Calculated properties

When thermal ALD of cobalt on a Co(0001) surface from Co(tmeda)Cl2 (tmeda = N,N,N',N'-tetramethylethylenediamine) followed by CH3CH(CH3)OH (doses: 10 Pa for 2 s then 100 Pa for 10 s, with 5 s purges, tmeda: tetramethylethylenediamine) is calculated with a mean-field microkinetic model on optB88-vdW//rev-vdW-DF2 (worse than guessing on published processes) (remark: this model missed its lab check; the model has no sink for the precursor's carbon, so any that stays limits growth; no growth of Co, with solid C favoured; that may be false, as this functional puts deposition too far uphill), the net Co gain per ALD cycle at a substrate temperature of 100 °C is 0.00 atoms/nm² and the net Co gain per ALD cycle at a substrate temperature of 200 °C is 0.00 atoms/nm².